When MgGa2O4 (spinel, Fd-3m) is measured, the bulk modulus is 192 GPa (single crystal, 298 K, calculated from measured stiffnesses). At the r2SCAN+U level, inverse spinel MgGa$_2$O$_4$ [Imma, No. 74] shows a bulk modulus K of 197 GPa.

At the r²SCAN level, Cu2InGaTe4 [I-4] shows a bulk modulus K of 52 GPa.

At the DD-r2SCANH with spin-orbit coupling level, hexagonal perovskite Ba$_5$Nb$_4$O$_{15}$ shows an E$_g$^dir − E$_g$ (DD-r2SCANH) of 0.02 eV.

At the r2SCAN+rVV10 level, Mg(OH)F [Pnma] shows a κ$_{lat}$ along the a axis at 300 K from the phonon Boltzmann equation in r2SCAN of 9.16 W/mK, a b-axis lattice thermal conductivity at 300 K from the Boltzmann transport equation with r2SCAN of 15.56 W/mK, a r2SCAN BTE lattice thermal conductivity along c at 300 K of 7.26 W/mK, a phonon mean free path at which the normalized cumulative κ$_L$ reaches 0.5 (BTE with r2SCAN, T = 300 K) of 21.5 nm, an average LTC at 300 K excluding isotope scattering, from r2SCAN Boltzmann transport calculations of 10.74 W/mK and a fractional four-phonon contribution to the inverse lifetime of heat-carrying phonons at 300 K from Boltzmann transport theory at the r2SCAN level of 21.0 %.

According to r²SCAN, B3 Ca4 O10 Y1 [Cm, No. 8] has a max. principal κ$_L$ (300 K, BTE, r2SCAN) of 2.22 W/mK.

According to r²SCAN, pseudobrookite Sc$_2$TiO$_5$ (temperature: 300) has a max. principal κ$_L$ (300 K, BTE, r2SCAN) of 9.75 W/mK, an average LTC at 300 K excluding isotope scattering, from r2SCAN Boltzmann transport calculations of 9.23 W/mK, a fractional four-phonon contribution to the inverse lifetime of heat-carrying phonons at 300 K from Boltzmann transport theory at the r2SCAN level of 7.6 %, a phonon mean free path at which the normalized cumulative κ$_L$ reaches 0.5 (BTE with r2SCAN, T = 300 K) of 44.2 nm, a κ$_{lat}$ along the a axis at 300 K from the phonon Boltzmann equation in r2SCAN of 9.65 W/mK and a b-axis lattice thermal conductivity at 300 K from the Boltzmann transport equation with r2SCAN of 8.25 W/mK.

At the r²SCAN level, Li1 Ni3 Sc4 [I4/mmm, No. 139] shows a cell volume per atom of 16.3 Å^3/atom.

At the r2SCAN, of the electrons alone, at long wavelengths level, O7 Sc2 Ti2 [Fd$\bar{3}$m, No. 227] shows a birefringence of 0.000 and an index of refraction (n) of 2.426.

At the r²SCAN level, Cd3 In3 Sc2 [Pmmm, No. 47] shows a plasma energy ħω_p (r2SCAN) of 5.05 eV, a r2SCAN square-wire resistivity ρ (w = 8 nm, T = 300 K) of 29.5 μΩ cm, an electrical resistivity due to phonon scattering at 77 K, calculated with Ziman's formula and the r2SCAN functional of 2.44 μΩ cm, a Drude transport lifetime τ$_{tr}$ at T = 300 K of 14.2 fs, a temperature coefficient of the phonon-limited resistivity at 300 K in r2SCAN of 0.353 % per K and a r2SCAN electrical resistivity anisotropy ratio (max/min) of 1.03.

According to r2SCAN+rVV10, the (102) surface of LiSrAs [Pnma] has a surface energy σ of 0.88 J m⁻².

At the r²SCAN level, stannite Cu$_2$ZnGeSe$_4$ [I$\bar{4}$2m, No. 121] shows a phonon mean free path at which the normalized cumulative κ$_L$ reaches 0.5 (BTE with r2SCAN, T = 300 K) of 164.9 nm and a fractional four-phonon contribution to the inverse lifetime of heat-carrying phonons at 300 K from Boltzmann transport theory at the r2SCAN level of 15.0 %.

According to r2SCAN+rVV10, Ag2 Rb2 Sn1 Te4 [Ibam, No. 72] has a magnetic moment per atom of 0.00 μB per atom.